We ran DFT-LDA on niobium- and nitrogen-doped tetragonal ZrO2 (space group P42/nmc) with Nb on 12.5% of the cation sites and N on 6.25% of the anion sites (no applied stress, one SQS realization with cell contents Zr28Nb4O60N4) (remark: the same calculation in r2SCAN+rVV10 missed its lab check) and found that its E − E_Pca2_1 is 20.3 meV per formula unit.
We ran ωB97M-V/SMD//B3LYP-D4 on Si–O bond cleavage in the silicon oxynitride cluster model Si(NHSiH3)(OSiH3)(OH)-OSiH3 by H3PO4 in aqueous solution (microsolvated by 3 extra waters, 1 mol/L etchant, associative route) (remark: this method missed its lab check) and found that its gas-phase electronic energy component of the Gibbs free energy of activation at 25 °C is -62.2 kJ/mol, its continuum solvation contribution to the Gibbs energy of activation at 25 °C is 40.6 kJ/mol, its ΔZPE term of the free-energy barrier ΔG‡ at 25 °C is 19.3 kJ/mol, its thermal enthalpy contribution to ΔG‡ at 25 °C is -7.5 kJ/mol and its entropy term (-TΔS) of the free energy barrier at 25 °C is 75.6 kJ/mol.
We ran RPA@PBEsol//r2SCAN+rVV10 on EtSH adsorbed on TiN(111), with a full layer of O in the places of the next N (coverage 1.08 per nm², intact) (remark: not checked against measurements; an idealized termination) and found that its adsorption energy, defined as E(adsorbate/surface) − E(surface) − E(free adsorbate) is -0.32 eV.
We ran ωB97X-D3(BJ) on gaseous Cu(NMe2)2⁻ (singlet, anion of: bis(dimethylamido)copper) and found that its central atom–ligand distance d(Cu–N) is 1.866 Å and its bond angle ∠(N–Cu–N) is 178 degrees.
We ran a collision-limit estimate on ωB97M(2)//PBE0-D3(BJ) on the gas-phase reaction FeF3 → FeF2 + F (remark: not checked against measurements) and found that its log10(k∞,max/s⁻¹) at 200 °C is -20.2, its log10(k∞,max/s⁻¹) at 300 °C is -13.9 and its log10(k∞,max/s⁻¹) at 400 °C is -9.4.
When the gas-phase ion-pair dissociation e⁻ + RhHCl → RhH⁺ + Cl⁻ + e⁻ is calculated with CCSD(T)//ωB97X-D3(BJ) (remark: not checked against measurements), the thermochemical threshold E_th(0 K) is 8.05 eV.
When Zn(C2H5)(acac) adsorbed on Mo(110) (acac: acetylacetonate) is calculated with RPBE//rev-vdW-DF2 (remark: the same calculation in rev-vdW-DF2 missed its lab check; some starts fell apart, so it may be short-lived), the energy of adsorption (negative = exothermic) is -1.17 eV and the ΔE_f [Zn(s), CH4(g), H2O(g), H2(g) reference] is 6.62 eV.
When interstitial He at the intrinsic stacking fault on (111) in CdTe (F-43m) (charge 0) is calculated with r²SCAN (remark: not checked against measurements), the segregation energy for the most stable site in the planar fault, with negative values meaning binding is -0.075 eV.
We ran ωB97X-D3(BJ) on the gas-phase reaction Al(CH3CH(CH3)O)(CH3)2 + SiH3OH → Al(CH3CH(CH3)O)(OSiH3)(CH3) + CH4 (second reactant: a molecular model of a lone silanol, in its smallest model; surface modeled: silica) and found that its Δ‡S at 298 K and 1 bar (singlet PES, referenced to separated reactants) is -189.1 J/(mol K) and its zero-point energy correction to the activation enthalpy from separated reactants (singlet pathway) is -2.3 kJ/mol.
When a vacancy of O in α-quartz SiO2 (P3221) (in its lowest form at each charge) is calculated with HSE (remark: not checked against measurements), the minimum principal component of the elastic dipole tensor for q = 0 (positive = expansive) is -9.3 eV, the P_2 (q = 0), elastic dipole tensor eigenvalue with P_1 ≤ P_2 ≤ P_3 (positive for expansion) is 0.1 eV and the highest principal component of the elastic dipole tensor, P_max (charge state 0, positive for expansion of the host) is 2.3 eV.
We ran DFT-LDA on layered hexagonal (held flat) AlN with Lu on 8.33% of the cation sites (clamped to the wurtzite phase's (0001) plane at -2% biaxial strain, one quasi-random Al44Lu4N48 cell) (remark: not checked against measurements) and found that its ΔE vs. wurtzite film is 540.4 meV per formula unit.
When Ag on Ru's site in amorphous Ru37Ta37N26 (mean over sites) is calculated with r²SCAN (remark: a learned potential made the glass), the Bader charge on the Ag atom is -0.38 e, the volume of the Bader basin of Ag is 16.6 Å3, the magnetic moment of Ag is 0.0 μB and the nearest-neighbor distance of Ag is 2.58 Å.
We ran ωB97M-V//ωB97X-D3(BJ) on the gas-phase reaction Hf(N(CH3)2)3Cp + HOSiH2OSiH2OH → Hf(OSiH2OSiH2OH)(N(CH3)2)3 + CpH (second reactant: a molecular model of a pair of neighbouring silanols; surface modeled: silica) (remark: not checked against measurements; the new group bends back onto the metal, which a surface may not allow; a species has a lower, rearranged form) and found that its enthalpy change of the reaction at 298 K is -39.5 kJ/mol, its reaction Gibbs energy Δ_rG at 100 °C and 1 bar is -33.2 kJ/mol, its reaction Gibbs energy Δ_rG at 200 °C and 1 bar is -30.8 kJ/mol, its reaction Gibbs energy Δ_rG at 300 °C and 1 bar is -28.2 kJ/mol and its reaction Gibbs energy Δ_rG at 400 °C and 1 bar is -25.4 kJ/mol.
When an isolated neutral Cr–Hg atom pair (in the lowest electronic state located) is calculated with scalar-relativistic r2SCAN, the E(HOMO) at a distance of 0.7 Å is -4.14 eV, the E(HOMO) at a distance of 0.8 Å is -3.25 eV, the E(HOMO) at a distance of 0.9 Å is -2.96 eV, the E(HOMO) at a distance of 1 Å is -3.08 eV, the E(HOMO) at a distance of 1.1 Å is -3.35 eV and the E(HOMO) at a distance of 1.2 Å is -4.80 eV.
We ran transition-state theory on r2SCAN+rVV10 on the reaction H* + H* → H2(g) (recombinative desorption) at neighbouring atoms of two dimers in one row (Si-H and Si-H) on otherwise clean Si0.5Ge0.5(001)-2×1 (2.46 nm² cell) (remark: this method missed its lab check on barriers; one random arrangement of the alloy) and found that its log₁₀ of the first-order rate constant for barrier crossing at 400 °C, in s⁻¹ is -1.3, its log₁₀ of the first-order rate constant for barrier crossing at 600 °C, in s⁻¹ is 2.0, its log₁₀ of the first-order rate constant for barrier crossing at 800 °C, in s⁻¹ is 4.2 and its log₁₀ of the first-order rate constant for barrier crossing at 1000 °C, in s⁻¹ is 5.6.
When the cleavage of the Ge-H bond in GeH(GeH3)F-H (Ge cluster model) by aqueous OH⁻ (microsolvated by 3 extra waters, 1 mol/L etchant, associative route) is calculated with ωB97M-V/SMD//B3LYP-D4 (remark: this method missed its lab check; the change with temperature is unreliable; rough, as its top isn't a saddle; ωB97M-V's barriers for Ge and SiGe are far above those from measured etch rates), the largest free energy barrier at 80 °C measured from the reactants or any preceding minimum is 105.2 kJ/mol and the log10(k_Eyring/s⁻¹) per bond at 80 °C with 1 mol/L etchant is -2.7.
When a C atom (in C11H24HfN3; bonded to H, 2 C and Hf; one of 5 alike) of reacted HfCp(NMe2)3 (split into C9H17HfN2 (on O) and C2H7N (with H from the slab, with no bond to the surface)) on amorphous HfO2 surface at a coverage of 6.7 OH per nm² (areal coverage of 0.84 per square nanometer) is calculated with PBEsol ΔSCF on r2SCAN+rVV10 geometries (remark: its lab check passed, but had no case like this; one small patch, and a learned potential made the glass; other products may be lower), the BE(C 1s) relative to E_vac of the surface prior to adsorption (single-line experimental calibration) is 288.31 eV.
We ran r2SCAN ΔSCF on aluminum replacing titanium (AlTi) in rutile (O2Ti) (charge -1, atom: Ti with 6 O at 1.92 to 2.06 Å, 3.5 Å from the defect) (remark: such values missed their lab check, which had only other elements) and found that its Ti 2p core-level shift (CLS) referenced to the ideal bulk crystal is -0.02 eV, its initial-state component of the titanium 2p XPS chemical shift, referenced to the defect-free host is -0.05 eV and its ΔE_B(Ti 2p) due to final-state effects (vs. the pristine host) is 0.03 eV.
We ran HSE on the germanium-vacancy pair (GeSi–VN) in beta-N4Si3 (charge -2, spin 1/2, on the N site with 3 Si at a mean 1.74 Å, about Cs symmetry, nucleus: N with 2 Si at 1.69 to 1.72 Å and 1 Ge at 2.01 Å, 2.01 Å from the atom with the most spin) and found that its net p-electron spin within the atom's projector augmented-wave sphere is -0.006 electrons.
We ran HSE06 on r2SCAN+rVV10 geometries on polar o-ZrO2 with 3.12% of the cations replaced by Mg and 1.56% of the O sites left vacant as compensation ((001) film with ε_xx = ε_yy = 0% in the film plane, one Zr31MgO63 SQS supercell, homogeneous reversal via space group Pbcm, O atoms traversing the cation planes) (remark: not checked against measurements) and found that its polarization switching barrier is 157.5 meV per formula unit.
When an O atom (bonded to 1 In, 1 Ga and 1 Zn; 2.68 Å from the defect) at an O vacancy holding one H (charge +1; as H on metal; the missing O was bonded to 2 Ga and 1 Zn; nearest metals Ga at 1.8 Å, Ga at 2.1 Å, Ga at 3.2 Å, Zn at 3.4 Å and Zn at 3.4 Å) in amorphous InGaZnO_x (In/Ga/Zn molar ratio 1/1/2) is calculated with LAK on r2SCAN geometries (remark: such values missed their lab check; a learned potential made the glass; includes a lasting rearrangement of the glass), the C_Q(¹⁷O) is -5.14 MHz.
When the gas-phase reaction W(NtBu)2Cl2 → W(NtBu)2Cl + Cl is calculated with PBE0-D3(BJ), the initial-state W-Cl bond length for the ligand that is lost is 2.282 Å, the total Mayer-Wiberg bond order to the leaving ligand is 0.81, the relaxed force constant of the breaking bond is 261 N/m, the q_Bader(LG), reactant (LG = leaving group) is -0.57 e and the vertical electronic dissociation energy (unrelaxed fragments) is 473 kJ/mol.
When the loss of one H atom from adsorbed AlH2I to the Al/Ir-terminated IrAl(110) surface, leaving AlHI* and H* is calculated with harmonic transition-state theory on rev-vdW-DF2 (remark: this method missed its lab check on barriers), the log10 of the reactive sticking probability at 300 °C is 0.0.
When the reaction P-O + HF → P-F + H-O of one molecule with one P-O bond in amorphous Si28B6P4O75 (BPSG, 3 B : 2 P : 14 Si) (lowest obtained in a survey of bonds of the same type) is calculated with r2SCAN+rVV10 (remark: barely checked against measurements; the glass is a bond-switching model; probably about 0.2 eV too low, to judge by coupled cluster on molecules; the molecule may have easier ways to react; a higher saddle may lie on the way; the H passes by way of another atom), the ΔE‡ (relative to the separated gas molecule and glass) is 0.31 eV.